CsTaP2(110) slab (C2/c) by DFT-r2SCAN → surface formation energy 0.1 J/m²
Ba3IF5 (P4/nmm) by DFT-r2SCAN → magnetization M 0.0 Bohr magnetons per atom
RuSi2 (I4/mmm) by DFT-r2SCAN → density 5.88 g cm⁻³, atomization energy per atom 5.46 eV atom⁻¹, D(EF) 0.316 per eV per atom
CoV3N4 (P63/mmc) by DFT-r2SCAN → bulk modulus B 299 GPa
Fe9Al2B9 (Cmcm) by DFT-r2SCAN → largest local moment 2.02 μB, μ_0M_s 1.07 T, absolute spin polarisation at the Fermi level 40 %, ferromagnetic stabilization energy relative to the lowest competing magnetic order 6 meV per magnetic atom
CuVO2 (C2/m), (100) surface, on: cation by r²SCAN+U → Ead of CO on a metal(loid) cation -0.70 eV, Ead of H2O on a metal(loid) cation -0.79 eV, adsorption energy difference (CO minus H2O) at a metal or metalloid cation site 0.09 eV
CsW2O6 (Fd-3m) by DFT-r2SCAN → atomic volume 15 A^3/atom
CsTmZrSe4 (P-1) by r²SCAN+rVV10 → shear modulus μ 16 GPa, Young's modulus 41 GPa
TlBa6Lu2Ta3O18 (I4/m) by DFT-r2SCAN → density 8.23 g cm⁻³, atomization energy per atom 6.45 eV atom⁻¹
Ti3CuAu2(001) slab (Pmma) by DFT-r2SCAN → surface formation energy 1.6 J/m²
MnGe2O6 (P42/mnm) by DFT-r2SCAN → calculated direct band gap 1.80 eV, bandgap calculated with spin–orbit coupling (SOC) 1.73 eV
Ca3RuO (Pm-3m) by DFT-r2SCAN → calculated electronic band gap 0.0 eV